With vdW-DF, we obtain for B$_4$GaN$_2$P$_3$ (R3m, rhombohedral) a density of states within about 0.2 eV of the Fermi energy of 0.126 states/eV per atom.